Relaxed structures from a DFT study of Mg on Si's site at the perfect screw dislocation in SiC (F-43m)

They can include metastable forms and reference structures, such as a clean host or a free molecule. Learned potentials proposed many of the starting structures, and made any amorphous part.

The defect in the dipole's cell (C288MgSi287, charge -2), relaxed in r2SCAN:
576
Lattice="16.3671 -15.1168 1.5399 15.8743 15.1168 -1.5401 0 0 12.3218" pbc="T T T"
Si 23.151 7.873 -0.753
C 10.642 7.185 -0.56
C 21.356 7.288 -0.603
Si 10.644 5.305 -0.512
Si 12.422 7.832 -0.457
Si 19.55 10.426 -0.464
C 14.236 4.707 -0.378
C 19.581 4.76 -0.446
Si 16.014 5.356 -0.376
C 16 7.244 -0.409
Si 17.781 7.89 -0.442
C 12.418 9.716 -0.427
C 17.77 9.78 -0.4
Si 14.189 10.367 -0.361
Si 14.267 2.82 -0.269
C 14.171 12.251 -0.25
Si 15.931 12.911 -0.222
C 10.922 -0.391 0.049
Si 31.335 0.306 0.017
C 15.881 14.796 -0.03
Si 4.421 0.37 0.067
C 19.775 -2.805 0.318
Si 10.876 -2.28 0.296
C 4.373 2.25 0.297
Si 27.672 2.78 0.318
Si 21.559 -2.138 0.384
C 25.904 2.134 0.403
C 9.126 -2.988 0.522
Si 6.146 2.87 0.505
Si 9.093 -4.817 0.599
C 6.143 4.754 0.585
C 23.4 -5.344 0.678
Si 24.063 5.351 0.688
C 24.065 7.245 0.733
C 7.283 -5.357 0.837
Si 7.938 5.34 0.82
C 7.943 7.225 0.778
Si 25.183 -4.728 0.921
C 22.253 4.811 0.892
Si 9.737 7.828 0.934
C 25.163 -2.812 1.003
Si 22.282 2.935 0.989
Si 20.464 7.907 0.981
C 20.458 9.802 1.031
Si 5.42 -2.135 1.142
C 8.27 -0.461 1.121
C 9.805 2.143 1.078
C 11.553 4.681 1.072
Si 13.333 5.326 1.137
Si 18.691 5.379 1.106
C 13.322 7.212 1.099
C 18.679 7.271 1.08
Si 15.101 7.861 1.132
Si 11.511 10.35 1.099
C 3.649 -2.797 1.199
Si 26.943 -2.237 1.221
C 20.502 2.247 1.21
Si 11.578 2.794 1.182
C 16.909 4.737 1.172
C 15.09 9.747 1.169
Si 16.863 10.397 1.168
C 15.165 2.194 1.308
Si 16.938 2.846 1.282
C 16.837 12.284 1.281
C 26.844 -0.367 1.455
C 18.74 -0.29 1.526
Si 1.75 0.34 1.547
Si 9.948 0.266 1.464
Si 15.227 0.306 1.511
Si 20.51 0.339 1.486
Si 28.636 0.281 1.544
C 13.471 -0.35 1.558
C 5.318 -0.255 1.575
C 15.41 -12.922 1.745
Si 13.519 -2.235 1.748
Si 17.172 -12.267 1.77
C 17.079 -2.834 1.769
Si 18.854 -2.171 1.793
C 28.599 2.166 1.803
Si 3.473 2.876 1.84
C 17.154 -10.38 1.877
Si 13.571 -9.795 1.913
Si 18.928 -9.733 1.94
Si 15.343 -7.257 1.919
C 15.333 -5.37 1.883
Si 17.11 -4.719 1.884
C 11.753 -2.886 1.852
C 11.795 -10.436 1.975
C 13.566 -7.903 1.953
C 18.924 -7.848 1.968
C 20.704 -5.321 2.023
Si 11.763 -4.771 1.957
Si 8.18 -2.249 2.009
Si 9.983 -7.283 2.119
Si 20.708 -7.204 2.067
C 9.985 -5.402 2.119
C 22.505 -2.792 2.064
Si 6.997 0.445 2.106
C 7.053 2.308 2.098
Si 24.954 2.821 2.102
C 25.002 4.727 2.149
Si 22.498 -4.681 2.156
Si 23.155 7.879 2.328
Si 6.376 -4.695 2.441
C 8.859 4.694 2.434
C 26.105 -5.415 2.477
C 6.384 -2.791 2.537
Mg 23.138 0.418 2.486
C 23.191 2.476 2.47
Si 8.86 2.804 2.497
Si 21.369 5.391 2.491
C 10.638 7.199 2.521
C 21.361 7.283 2.487
Si 24.315 -2.233 2.63
C 19.582 4.761 2.637
Si 10.647 5.313 2.567
Si 12.42 7.838 2.621
Si 17.779 7.887 2.638
Si 19.548 10.42 2.617
C 27.868 -2.884 2.744
Si 19.609 2.867 2.745
C 14.232 4.702 2.702
Si 16.011 5.352 2.704
C 15.999 7.241 2.671
C 12.412 9.723 2.651
C 17.768 9.777 2.68
Si 14.186 10.371 2.718
Si 2.726 -2.175 2.805
Si 29.63 -2.231 2.845
C 12.481 2.159 2.785
C 17.83 2.226 2.841
Si 14.259 2.813 2.812
C 14.164 12.257 2.828
Si 15.927 12.913 2.859
C 29.597 -0.347 3.03
Si 12.535 0.278 3.047
Si 17.875 0.334 3.043
C 10.73 -0.375 3.135
C 2.631 -0.291 3.054
C 16.12 -0.322 3.079
C 21.277 -0.34 3.051
Si 26.046 0.252 3.144
Si 31.343 0.308 3.077
Si 4.364 0.36 3.139
C 15.871 14.799 3.053
C 18.076 -12.891 3.287
Si 14.493 -12.303 3.318
C 14.416 -2.865 3.304
Si 16.182 -2.207 3.274
C 14.476 -10.413 3.429
Si 16.25 -9.764 3.426
Si 14.438 -4.749 3.415
C 19.745 -2.835 3.402
Si 10.833 -2.252 3.376
Si 21.511 -2.125 3.441
C 4.371 2.25 3.378
Si 27.687 2.793 3.409
C 19.826 -10.359 3.488
C 16.241 -7.878 3.46
Si 12.67 -7.28 3.511
Si 18.019 -7.231 3.491
C 12.666 -5.396 3.483
C 18.005 -5.351 3.451
Si 19.786 -4.701 3.517
C 25.926 2.15 3.513
Si 10.896 -9.796 3.561
Si 21.606 -9.727 3.63
C 10.896 -7.911 3.613
C 21.605 -7.851 3.641
C 9.044 -2.817 3.599
C 24.504 -0.572 3.578
Si 6.135 2.923 3.595
Si 9.063 -4.743 3.677
C 6.138 4.781 3.673
Si 23.397 -7.249 3.802
C 23.402 -5.376 3.757
Si 24.054 5.333 3.759
C 24.061 7.233 3.812
C 7.278 -5.341 3.92
Si 7.941 5.344 3.903
C 7.945 7.224 3.862
Si 25.216 -4.843 4.008
Si 22.284 2.86 4.035
C 22.252 4.771 4.01
Si 9.742 7.817 4.038
C 25.254 -3.041 4.105
Si 20.46 7.905 4.063
C 20.451 9.794 4.113
Si 5.422 -2.157 4.22
C 9.785 2.116 4.181
C 11.547 4.671 4.152
Si 13.33 5.321 4.217
Si 18.688 5.378 4.185
C 13.32 7.21 4.177
C 18.676 7.269 4.161
Si 15.1 7.86 4.211
C 15.09 9.748 4.247
Si 11.516 10.338 4.191
Si 16.865 10.399 4.247
C 3.648 -2.808 4.277
Si 26.983 -2.273 4.305
C 20.493 2.243 4.288
Si 11.568 2.779 4.269
C 16.907 4.736 4.253
C 15.163 2.193 4.386
Si 16.935 2.846 4.36
C 16.84 12.288 4.359
Si 20.51 0.343 4.516
C 13.468 -0.355 4.607
C 27.072 -0.383 4.554
C 5.259 -0.29 4.632
C 18.737 -0.292 4.635
Si 1.749 0.34 4.637
Si 15.221 0.304 4.575
Si 28.748 0.282 4.632
Si 6.979 0.417 4.622
Si 9.901 0.24 4.721
C 15.411 -12.922 4.821
Si 17.173 -12.268 4.848
Si 13.513 -2.24 4.817
C 11.747 -2.894 4.91
C 17.074 -2.836 4.856
Si 18.844 -2.174 4.868
C 28.626 2.168 4.884
Si 3.473 2.876 4.923
C 17.154 -10.382 4.957
Si 13.574 -9.791 4.996
Si 18.928 -9.736 5.021
C 13.568 -7.901 5.036
C 18.921 -7.853 5.048
Si 15.344 -7.256 5.001
C 15.332 -5.37 4.967
Si 11.76 -4.778 5.025
Si 17.108 -4.72 4.965
C 11.801 -10.428 5.061
Si 20.705 -7.216 5.147
C 20.696 -5.337 5.1
C 22.486 -2.837 5.12
Si 9.979 -7.29 5.18
C 9.98 -5.406 5.169
Si 22.487 -4.711 5.224
C 24.436 -0.521 5.186
C 7.042 2.239 5.157
Si 24.96 2.782 5.157
C 24.967 4.688 5.234
Si 8.173 -2.301 5.266
Si 23.15 7.868 5.407
Si 6.365 -4.709 5.53
Si 24.304 -2.34 5.512
C 8.85 4.686 5.514
C 26.113 -5.434 5.597
C 6.365 -2.819 5.639
C 8.262 -0.471 5.607
C 23.166 2.227 5.567
Si 8.84 2.796 5.576
Si 21.359 5.397 5.562
C 10.644 7.177 5.606
C 21.355 7.283 5.569
C 19.578 4.76 5.719
Si 10.645 5.3 5.651
Si 12.423 7.828 5.704
Si 17.779 7.89 5.719
C 12.421 9.711 5.734
Si 19.549 10.427 5.698
C 27.878 -2.899 5.847
Si 19.602 2.867 5.816
C 14.235 4.707 5.783
Si 16.012 5.356 5.784
C 15.999 7.244 5.752
C 17.769 9.781 5.761
Si 14.191 10.366 5.8
Si 2.731 -2.168 5.884
Si 29.635 -2.238 5.938
C 12.499 2.162 5.867
C 17.824 2.226 5.923
Si 14.265 2.82 5.892
C 14.176 12.25 5.911
Si 15.934 12.911 5.939
Si 26.044 0.222 6.043
C 29.611 -0.353 6.147
C 2.661 -0.284 6.139
C 21.373 -0.302 6.115
Si 12.617 0.277 6.126
Si 17.855 0.336 6.123
Si 23.105 0.398 6.103
C 15.886 14.797 6.134
C 10.921 -0.392 6.211
C 16.097 -0.321 6.165
Si 31.348 0.307 6.178
Si 4.421 0.37 6.228
C 18.075 -12.89 6.369
Si 14.507 -12.295 6.4
C 14.404 -2.863 6.386
Si 16.172 -2.206 6.355
C 14.484 -10.407 6.51
Si 16.254 -9.76 6.507
C 16.245 -7.874 6.541
C 18.012 -5.343 6.532
Si 14.431 -4.749 6.496
C 19.764 -2.815 6.477
Si 10.875 -2.281 6.458
Si 21.543 -2.161 6.527
C 4.374 2.25 6.458
Si 27.683 2.775 6.478
C 19.827 -10.357 6.571
Si 10.881 -9.81 6.641
Si 12.661 -7.283 6.592
Si 18.023 -7.227 6.571
C 12.654 -5.395 6.564
Si 19.795 -4.697 6.594
C 25.908 2.112 6.566
Si 21.606 -9.719 6.721
C 10.878 -7.913 6.693
C 21.608 -7.842 6.726
C 9.125 -2.99 6.684
Si 6.147 2.869 6.666
C 6.143 4.753 6.747
C 23.403 -5.356 6.838
Si 9.092 -4.819 6.76
Si 24.061 5.338 6.842
Si 23.403 -7.24 6.885
C 7.944 7.223 6.941
C 24.062 7.232 6.893
C 7.282 -5.36 6.999
Si 7.938 5.339 6.982
Si 25.194 -4.761 7.084
Si 22.265 2.91 7.128
C 22.258 4.78 7.067
Si 9.74 7.822 7.1
Si 20.461 7.91 7.141
C 25.182 -2.86 7.168
C 9.805 2.143 7.24
C 11.553 4.679 7.235
C 18.677 7.272 7.242
C 20.457 9.803 7.193
Si 5.42 -2.135 7.303
C 8.27 -0.461 7.282
Si 11.578 2.793 7.344
C 16.906 4.738 7.334
Si 13.333 5.325 7.299
Si 18.687 5.38 7.266
C 13.323 7.211 7.262
Si 15.1 7.86 7.294
C 15.09 9.747 7.331
Si 11.518 10.34 7.262
Si 16.863 10.398 7.329
C 3.648 -2.796 7.36
Si 26.961 -2.26 7.381
C 20.493 2.247 7.366
Si 16.934 2.849 7.443
C 16.837 12.285 7.444
C 15.163 2.194 7.471
C 26.885 -0.383 7.62
Si 9.947 0.265 7.625
Si 20.494 0.354 7.609
C 13.467 -0.351 7.723
C 5.317 -0.254 7.736
C 18.749 -0.293 7.7
Si 1.753 0.341 7.709
Si 15.221 0.307 7.678
Si 28.666 0.275 7.704
C 15.415 -12.921 7.905
Si 17.176 -12.265 7.93
C 17.08 -2.834 7.932
Si 13.517 -2.237 7.911
Si 18.851 -2.175 7.949
C 17.155 -10.378 8.038
C 15.333 -5.371 8.044
Si 17.111 -4.718 8.044
C 11.751 -2.889 8.014
C 28.607 2.16 7.964
Si 3.474 2.878 8.001
C 11.791 -10.442 8.137
Si 13.571 -9.796 8.074
Si 18.929 -9.731 8.102
C 13.564 -7.906 8.114
C 18.925 -7.846 8.129
Si 15.343 -7.257 8.08
Si 11.761 -4.774 8.118
Si 20.709 -7.205 8.228
C 20.705 -5.32 8.182
C 22.508 -2.801 8.218
Si 8.179 -2.249 8.17
Si 24.982 2.797 8.242
Si 9.98 -7.29 8.278
C 9.982 -5.407 8.28
Si 22.501 -4.694 8.312
Si 6.997 0.445 8.267
C 7.053 2.308 8.259
C 24.979 4.696 8.313
Si 23.154 7.878 8.486
C 26.111 -5.423 8.644
Si 6.375 -4.695 8.601
Si 23.126 0.438 8.598
C 23.178 2.306 8.63
C 8.859 4.695 8.596
Si 21.363 5.393 8.647
C 21.36 7.281 8.644
C 6.384 -2.791 8.698
Si 24.314 -2.264 8.729
Si 8.86 2.805 8.659
Si 10.647 5.314 8.731
C 10.639 7.2 8.686
C 19.581 4.761 8.797
C 15.998 7.242 8.833
Si 12.421 7.836 8.785
Si 17.778 7.888 8.8
C 12.413 9.72 8.816
C 17.768 9.777 8.842
Si 19.546 10.423 8.777
C 27.879 -2.896 8.908
C 12.481 2.159 8.947
Si 19.604 2.871 8.907
C 14.231 4.703 8.864
Si 16.01 5.353 8.866
Si 14.187 10.37 8.881
Si 2.726 -2.173 8.966
Si 29.637 -2.236 9.008
C 17.83 2.227 9.002
Si 14.258 2.814 8.975
C 14.165 12.255 8.993
Si 15.927 12.912 9.022
C 29.6 -0.351 9.198
C 2.631 -0.29 9.217
C 16.125 -0.32 9.242
C 21.447 -0.256 9.175
Si 12.533 0.278 9.21
Si 17.879 0.339 9.209
Si 31.345 0.307 9.242
C 15.869 14.798 9.218
C 10.728 -0.376 9.296
Si 26.083 0.258 9.275
Si 4.364 0.362 9.301
C 18.078 -12.889 9.449
Si 16.185 -2.205 9.437
Si 14.5 -12.302 9.479
C 14.418 -2.865 9.466
Si 10.832 -2.252 9.538
C 24.412 -0.489 9.541
C 4.372 2.252 9.539
C 14.478 -10.411 9.59
C 19.828 -10.356 9.65
Si 16.252 -9.761 9.587
C 16.245 -7.873 9.621
C 12.664 -5.4 9.644
C 18.016 -5.336 9.612
Si 14.438 -4.75 9.576
C 19.772 -2.798 9.555
Si 21.552 -2.131 9.614
Si 27.693 2.791 9.569
Si 10.89 -9.811 9.723
Si 12.667 -7.286 9.672
Si 18.025 -7.223 9.652
Si 19.8 -4.686 9.676
C 25.929 2.142 9.662
Si 21.608 -9.724 9.791
C 10.888 -7.924 9.774
C 21.607 -7.845 9.802
Si 9.063 -4.744 9.837
C 9.043 -2.818 9.76
Si 6.136 2.925 9.756
C 6.139 4.784 9.834
C 23.405 -5.366 9.918
Si 24.057 5.341 9.924
Si 23.4 -7.244 9.964
C 7.944 7.231 10.023
C 24.061 7.235 9.969
C 7.277 -5.343 10.079
C 22.261 4.768 10.147
Si 7.942 5.348 10.064
Si 25.216 -4.818 10.16
C 25.247 -2.996 10.235
Si 22.277 2.876 10.222
Si 9.737 7.832 10.197
Si 20.458 7.908 10.22
C 9.785 2.116 10.342
C 11.547 4.672 10.314
Si 18.687 5.378 10.348
C 13.321 7.21 10.34
C 18.676 7.269 10.321
C 20.451 9.796 10.272
C 3.648 -2.806 10.439
Si 5.421 -2.156 10.381
C 20.499 2.252 10.446
Si 11.568 2.78 10.431
C 16.907 4.737 10.413
Si 13.33 5.322 10.379
Si 15.1 7.86 10.374
C 15.09 9.747 10.41
Si 11.513 10.344 10.353
Si 16.865 10.399 10.409
Si 26.992 -2.276 10.462
C 15.164 2.194 10.547
Si 16.936 2.848 10.523
C 16.84 12.287 10.521
C 27.036 -0.395 10.709
Si 15.222 0.305 10.736
Si 20.565 0.368 10.698
C 13.469 -0.354 10.767
C 5.259 -0.289 10.793
C 18.784 -0.281 10.773
Si 1.748 0.341 10.8
Si 28.726 0.276 10.793
Si 6.979 0.418 10.784
Si 9.9 0.241 10.883
C 15.413 -12.922 10.983
Si 17.175 -12.266 11.009
C 17.089 -2.827 11.015
Si 13.514 -2.239 10.978
Si 18.864 -2.162 11.035
C 28.621 2.164 11.045
C 17.155 -10.38 11.117
C 15.337 -5.367 11.127
Si 17.115 -4.713 11.127
C 11.748 -2.894 11.07
Si 3.472 2.877 11.084
C 11.799 -10.432 11.221
Si 13.574 -9.791 11.157
Si 18.929 -9.733 11.182
C 13.568 -7.901 11.197
C 18.924 -7.848 11.209
Si 15.346 -7.254 11.162
Si 11.761 -4.777 11.186
C 24.372 -0.468 11.181
Si 9.98 -7.289 11.341
Si 20.707 -7.209 11.307
C 9.98 -5.406 11.329
C 20.7 -5.326 11.26
C 22.487 -2.82 11.279
C 7.043 2.24 11.317
Si 24.958 2.807 11.329
Si 22.491 -4.701 11.388
Si 8.173 -2.3 11.427
C 24.973 4.708 11.394
Si 24.291 -2.275 11.645
Si 6.365 -4.708 11.69
C 23.17 2.275 11.711
Si 8.84 2.797 11.737
C 8.85 4.688 11.674
Si 21.361 5.404 11.719
C 26.103 -5.41 11.753
C 6.365 -2.819 11.799
C 8.263 -0.47 11.768
C 27.869 -2.895 12.01
Si 2.731 -2.168 12.046
C 12.5 2.163 12.027
Si 19.61 2.867 11.992
Si 29.628 -2.237 12.1
C 17.83 2.227 12.081
Si 25.955 0.247 12.203
Si 23.164 0.435 12.219
C 29.59 -0.353 12.308
C 2.661 -0.284 12.3
C 16.108 -0.318 12.314
C 21.398 -0.281 12.284
Si 12.618 0.278 12.286
Si 17.874 0.338 12.276
C 18.074 -12.89 12.531
C 14.408 -2.86 12.545
Si 16.179 -2.203 12.515
Si 14.504 -12.297 12.561
C 14.483 -10.409 12.67
C 19.828 -10.355 12.731
Si 16.254 -9.76 12.667
C 16.246 -7.873 12.701
Si 18.025 -7.224 12.733
C 12.657 -5.391 12.724
C 18.016 -5.339 12.693
Si 14.434 -4.747 12.656
Si 10.884 -9.802 12.806
Si 12.664 -7.28 12.753
Si 19.799 -4.688 12.759
Si 21.607 -9.716 12.882
C 10.881 -7.907 12.854
C 21.608 -7.837 12.886
Si 23.402 -7.231 13.047
